Computed values

[r²SCAN] TiSi2 (Cmcm), interstitial S, most stable site, S next to 3 Si and 2 Ti: S vibrational energy ħω (lowest of three modes, frozen host lattice) = 31 meV, second-lowest of the three local vibrational mode energies of S (host atoms fixed) = 52 meV, energy of the highest of the three local vibrational modes of S in a frozen host lattice = 66 meV